Calculated properties

According to HSE06 (partly with r²SCAN force constants) + T-matrix, an O$_{P}$ center in B3 AlP (net charge -1, off-centre O in the optimised geometry) (remark: not checked against measurements; the defect's scattering is probably a little low; a charged defect's resonance can depend on the cell's size) has a ν$_{res}$, lowest resonant scattering frequency of phonons, sharp or broad, from phase shifts of 6.4 THz.